First-principles data

A neutral Co vacancy (13-fold site) in Ti5Co6Cu [C2/m] (24-atom cell) was studied in r2SCAN, where its density of states within about 0.4 eV of the Fermi energy equals 0.758 states/eV per atom.
A neutral Zn vacancy (V_{Zn}) (site 1 of 3) in MgAu6Zn5 [C2/m, no. 12] (simulation box of 24 atoms) was studied in BEEF-vdW (remark: doubtful), where its density of states within about 0.4 eV of the Fermi energy equals 0.249 states/eV per atom.
Mo4Al3SiGe4 [Imm2, no. 44] was studied in r2SCAN+rVV10, where its density of states within about 0.4 eV of the Fermi energy equals 0.487 states/eV per atom and its enthalpy of mixing ΔH_mix from the I4mm end members MoAlGe and MoSiGe equals -11.23 meV/atom.
Within MS0, a Ba-for-Ca substitution (Ba_{Ca}) in Sr3Ca2Sb3 [P63/mcm, no. 193] (1 out of 8) is found to have a density of states within about 0.4 eV of the Fermi energy of 0.273 states/eV per atom.
Mn15VB16 [P1, no. 1] was studied in SOGGA, where its density of states within about 0.4 eV of the Fermi energy equals 0.693 states/eV per atom, its spin polarization near EF equals 25.58 % and its largest local spin magnetic moment μ_spin equals 1.871 μB.
Within HSE06, a Si-for-Al substitution (Si_{Al}) (next to 8 Al, 1 Mo, 1 Ti and 2 W) in TiWMoAl9 [Fmm2, no. 42] (1 out of 27) is found to have a density of states within about 0.4 eV of the Fermi energy of 0.277 states/eV per atom.
Within r2SCAN, V2CSi [P63/mmc, no. 194] is found to have a density of states within about 0.4 eV of the Fermi energy of 0.515 states/eV per atom.
A neutral Pd vacancy (V_{Pd}) (next to 6 Cu and 6 Pd) in Pd5Cu4 [I4/mmm, no. 139] (simulation box of 27 atoms) was studied in PBEsol, where its density of states within about 0.4 eV of the Fermi energy equals 0.951 states/eV per atom.
Within PBEsol, P substituting for N (next to 4 Hf and 2 Zr) in Hf2Zr2NbN5 [I4mm] (1 in 25) is found to have a density of states within about 0.4 eV of the Fermi energy of 0.320 states/eV per atom.
Mg2LaPt2 [I4/mmm, no. 139] was studied in r2SCAN+rVV10, where its density of states within about 0.4 eV of the Fermi energy equals 0.440 states/eV per atom.
A neutral Sr vacancy (V_{Sr}) in Sr2Au7Zn [P-4m2, no. 115] (simulation box of 30 atoms) was studied in PBEsol, where its density of states within about 0.4 eV of the Fermi energy equals 0.354 states/eV per atom.
Within r2SCAN+rVV10, a Ga-for-B substitution (Ga_{B}) in TiB [Pnma, no. 62] (x_Ga = 6.25%) is found to have a density of states within about 0.4 eV of the Fermi energy of 0.488 states/eV per atom.
A neutral H interstitial in WTiSn2S8 [C2/m] (24-atom cell) was studied in HSE12s, where its density of states within about 0.4 eV of the Fermi energy equals 0.271 states/eV per atom.
YPtSi2 [P21/m, no. 11] was studied in r2SCAN, where its density of states within about 0.4 eV of the Fermi energy equals 0.305 states/eV per atom.
A neutral Co vacancy (V_{Co}) (site 1 of 4) in TiTaCo4Pt2 [Pmm2, no. 25] (simulation box of 32 atoms) was studied in r2SCAN+rVV10 (remark: doubtful), where its density of states within about 0.4 eV of the Fermi energy equals 0.494 states/eV per atom, its spin polarization near EF equals -59.60 %, its total magnetization of the cell equals 10.01 μB and its largest local spin magnetic moment μ_spin equals 1.528 μB.
Within LDA+SOC, a Ge-for-Si substitution (Ge_{Si}) in tetragonal U3Si (x_Ge = 25%) is found to have a density of states within about 0.4 eV of the Fermi energy of 2.213 states/eV per atom.
A Cl-for-Te substitution (Cl_{Te}) (5-fold site) in Sc3Te4 [Cmmm, no. 65] (1 out of 16) was studied in r2SCAN+SOC, where its density of states within about 0.4 eV of the Fermi energy equals 0.451 states/eV per atom.
Within PBEsol, a neutral Pd-on-S antisite in PdPS [P213] (24-atom cell) is found to have a density of states within about 0.4 eV of the Fermi energy of 0.451 states/eV per atom.
The neutral C interstitial (C_{i}) in Nb5Pd2 [I4/mmm, no. 139] (simulation box of 35 atoms) was studied in r2SCAN, where its density of states within about 0.4 eV of the Fermi energy equals 0.818 states/eV per atom.
Hf2PdNi3Al2 [P3m1, no. 156] was studied in r2SCAN, where its density of states within about 0.4 eV of the Fermi energy equals 0.526 states/eV per atom.
Within HISS, a neutral Ni-on-Mg antisite in MgNi3B [Pm-3m] (35-atom cell) (remark: doubtful: the average over energy may be far from the value at the Fermi level itself, and can even change the other way) is found to have a density of states within about 0.4 eV of the Fermi energy of 0.390 states/eV per atom.
Within LAK, TaPtSi [Pnma, no. 62] is found to have a density of states within about 0.4 eV of the Fermi energy of 0.469 states/eV per atom.
Within r2SCAN, V substituting for Cr in Cr [Im-3m] (1 in 32) is found to have a density of states within about 0.4 eV of the Fermi energy of 0.643 states/eV per atom.
Within PBEsol, Bi2Pd [Fm-3m] is found to have a density of states within about 0.4 eV of the Fermi energy of 0.379 states/eV per atom.
Within HSE03, a neutral Mo vacancy in MoPt6Pd [P4/mmm] (32-atom cell) is found to have a density of states within about 0.4 eV of the Fermi energy of 0.838 states/eV per atom.
A neutral Ag vacancy (site 1 of 2) in Pt13Ag3 [P-6m2] (48-atom cell) was studied in mBEEF, where its density of states within about 0.4 eV of the Fermi energy equals 1.048 states/eV per atom.
Zn substituting for Al in AuAl [Pnma] (12.5% Zn) was studied in r2SCAN+SOC, where its density of states within about 0.4 eV of the Fermi energy equals 0.217 states/eV per atom.
A neutral Pu vacancy in PuWC2 [Pnma] (32-atom cell) was studied in PBEsol+SOC, where its density of states within about 0.4 eV of the Fermi energy equals 1.048 states/eV per atom, its total magnetization of the cell equals 3.399 μB, its largest local spin magnetic moment μ_spin equals 3.224 μB and its maximum absolute m_orb over all atomic sites equals 1.982 μB.
Within r2SCAN+SOC, an Ag-for-Cu substitution (Ag_{Cu}) in Ca4Cu [P-1, no. 2] (1 out of 6) is found to have a density of states within about 0.4 eV of the Fermi energy of 0.899 states/eV per atom.
A neutral Al-on-As antisite in Nb4AlC2As [P-6m2] (32-atom cell) was studied in vdW-DF3-opt1, where its density of states within about 0.4 eV of the Fermi energy equals 0.377 states/eV per atom.
Within BEEF-vdW, NbWSe4 [Pmma, no. 51] is found to have a density of states within about 0.4 eV of the Fermi energy of 0.508 states/eV per atom.
Within LDA, a Ga-for-Zn substitution (Ga_{Zn}) (site 2 of 2) in BaPdZn2 [R3m, no. 160] (1 out of 16) is found to have a density of states within about 0.4 eV of the Fermi energy of 0.524 states/eV per atom.